Simulation summary

When the aqueous cleavage of the Ge-O bond of Ge(GeH3)2(OH)-OGeH3 (a cluster model of germanium's native oxide) by water (3 further explicit waters, in pure water, direct path with no adduct) is calculated with PBE0-D3(BJ)/SMD//B3LYP-D4 (remark: this method missed its lab check), the ΔG‡ at 25 °C (maximum rise in G from the reactants or any prior minimum) is 90.3 kJ mol⁻¹ and the log₁₀(k_TST/s⁻¹) per bond (pure H₂O, 25 °C) is -3.0.
When the hydrolytic cleavage by H3O⁺(aq) of the Si–O bond in Si(OH)3-OH (1 further explicit water, etchant at 1 mol/L, associative path) is calculated with r2SCAN-D4/SMD//B3LYP-D4 (remark: this method missed its lab check; with so few waters the barrier may be far off), the ΔG‡ at 25 °C (maximum rise in G from the reactants or any prior minimum) is 60.2 kJ mol⁻¹ and the base-10 logarithm of the per-bond Eyring rate in s⁻¹ at 25 °C and an etchant concentration of 1 mol L⁻¹ is 2.3.
When the aqueous cleavage of the Si-O bond of Si(OH)3-OC(O)CH3 (a cluster model of deposited SiO2) by HF with H3O⁺ (3 further explicit waters, etchant at 1 mol/L, its parts already together, associative path) is calculated with LC-ωPBE-D3(BJ)/SMD//B3LYP-D4 (remark: this method missed its lab check), the ΔG‡ at 25 °C (maximum rise in G from the reactants or any prior minimum) is 52.2 kJ mol⁻¹ and the log10 of the Eyring rate constant per bond (s⁻¹) at 25 °C and 1 M preassociated etchant is 3.6.
We ran LC-ωPBE-D3(BJ)/SMD//B3LYP-D4 on the H3PO4-assisted attack of water on SiF3-OAl(OH)2(H2O) (a cluster representing aluminum silicate) that breaks the Si–O bond in aqueous solution (3 further explicit waters, etchant at 1 mol/L, associative path) (remark: this method missed its lab check; the metal has fewer neighbors than in many solids, so may react far more easily than its film; the metal may hold too few waters; forms with a further bridge, which can be much lower, were left out) and found that its ΔG‡ at 25 °C (maximum rise in G from the reactants or any prior minimum) is 47.1 kJ mol⁻¹ and its base-10 logarithm of the per-bond Eyring rate in s⁻¹ at 25 °C and an etchant concentration of 1 mol L⁻¹ is 4.5.
We ran PBE0-D3(BJ)/SMD//B3LYP-D4 on Si–H bond scission by F⁻(aq) in the silicon model cluster Si(SiH3)3–H (6 further explicit waters, etchant at 1 mol/L, an alternative to the lowest path found, direct path with no adduct) (remark: this method missed its lab check) and found that its ΔG‡ at 25 °C (maximum rise in G from the reactants or any prior minimum) is 124.5 kJ mol⁻¹.
When the aqueous-phase H2O2 oxidation of the Si(SiH3)F2-SiH3 cluster model of Si at its Si-Si bond (6 further explicit waters, etchant at 1 mol/L, multistep oxidation) is calculated with ωB97M-V/C-PCM//B3LYP-D4 (remark: this method missed its lab check), the ΔG‡ at 25 °C (maximum rise in G from the reactants or any prior minimum) is 73.6 kJ mol⁻¹ and the base-10 logarithm of the per-bond Eyring rate in s⁻¹ at 25 °C and an etchant concentration of 1 mol L⁻¹ is -0.1.
When the aqueous cleavage of the Ge-O bond of Ge(OH)3-OSiH3 (a cluster model of SiGe's oxide) by HF2⁻ (no further explicit waters, etchant at 1 mol/L, associative path) is calculated with r2SCAN-D4/SMD//B3LYP-D4 (remark: this method missed its lab check; with so few waters the barrier may be far off), the ΔG‡ at 25 °C (maximum rise in G from the reactants or any prior minimum) is 27.5 kJ mol⁻¹ and the base-10 logarithm of the per-bond Eyring rate in s⁻¹ at 25 °C and an etchant concentration of 1 mol L⁻¹ is 8.0.
When the oxidation of the Ge-Ge bond in the SiGe cluster model Ge(GeH3)(SiH3)(OH)-GeH3 by aqueous H2O2 (3 further explicit waters, etchant at 1 mol/L, one-step oxidation) is calculated with PBE0-D3(BJ)/SMD//B3LYP-D4 (remark: this method missed its lab check; another saddle is lower in this method; a lower path may exist; ωB97M-V's barriers for Ge and SiGe are far above those from measured etch rates), the ΔG‡ at 25 °C (maximum rise in G from the reactants or any prior minimum) is 141.4 kJ mol⁻¹ and the base-10 logarithm of the per-bond Eyring rate in s⁻¹ at 25 °C and an etchant concentration of 1 mol L⁻¹ is -12.0.
When Ge–Ge bond cleavage by water in the Ge cluster model Ge(GeH3)(OH)2-GeH3 in the aqueous phase (6 further explicit waters, in pure water, an alternative to the lowest path found, direct path with no adduct) is calculated with r2SCAN-D4/SMD//B3LYP-D4 (remark: this method missed its lab check; ωB97M-V's barriers for Ge and SiGe are far above those from measured etch rates), the ΔG‡ at 25 °C (maximum rise in G from the reactants or any prior minimum) is 123.8 kJ mol⁻¹.
When In–As bond cleavage in In(OH)2(H2O)-AsH2 (a cluster model of InAs) by OH⁻ in aqueous solution (1 further explicit water, etchant at 1 mol/L, hydrolysis) is calculated with PBE0-D3(BJ)/SMD//B3LYP-D4 (remark: this method missed its lab check; the metal has fewer neighbors than in many solids, so may react far more easily than its film; the metal may hold too few waters; with so few waters the barrier may be far off; ωB97M-V's barriers on metals are below measured ones), the ΔG‡ at 25 °C (maximum rise in G from the reactants or any prior minimum) is 113.9 kJ mol⁻¹ and the base-10 logarithm of the per-bond Eyring rate in s⁻¹ at 25 °C and an etchant concentration of 1 mol L⁻¹ is -7.2.
We ran ωB97M-V/SMD//B3LYP-D4 on the wet-etch reaction in which aqueous F⁻ breaks the Si-Si bond of silicon modeled as a Si(SiH3)(OH)2-SiH3 cluster (4 further explicit waters, etchant at 1 mol/L, associative path) (remark: this method missed its lab check) and found that its ΔG‡ at 25 °C (maximum rise in G from the reactants or any prior minimum) is 38.5 kJ mol⁻¹, its base-10 logarithm of the per-bond Eyring rate in s⁻¹ at 25 °C and an etchant concentration of 1 mol L⁻¹ is 6.0 and its decimal logarithm of the second-order Eyring rate coefficient per bond in dm³ mol⁻¹ s⁻¹ at 25 °C and infinite dilution is 6.0.
We ran PBE0-D3(BJ)/SMD//B3LYP-D4 on the aqueous oxidation of the Si-Si bond of SiH(NH2)2-SiH3 (a cluster model of silicon-rich nitride) by H2O2 (3 further explicit waters, etchant at 1 mol/L, multistep oxidation) (remark: this method missed its lab check; rough, as its top isn't a saddle) and found that its ΔG‡ at 25 °C (maximum rise in G from the reactants or any prior minimum) is 54.5 kJ mol⁻¹ and its base-10 logarithm of the per-bond Eyring rate in s⁻¹ at 25 °C and an etchant concentration of 1 mol L⁻¹ is 3.3.
When the OH⁻-induced splitting of the Hf–O bond in a water-solvated hafnium silicate cluster (Hf(OSiH3)2(OH)-OSiH3) (3 further explicit waters, etchant at 1 mol/L, hydrolysis) is calculated with PBE0-D3(BJ)/SMD//B3LYP-D4 (remark: this method missed its lab check; the metal has fewer neighbors than in many solids, so may react far more easily than its film; the metal may hold too few waters; ωB97M-V's barriers on metals are below measured ones; forms with a further bridge, which can be much lower, were left out), the ΔG‡ at 25 °C (maximum rise in G from the reactants or any prior minimum) is 54.7 kJ mol⁻¹ and the base-10 logarithm of the per-bond Eyring rate in s⁻¹ at 25 °C and an etchant concentration of 1 mol L⁻¹ is 3.2.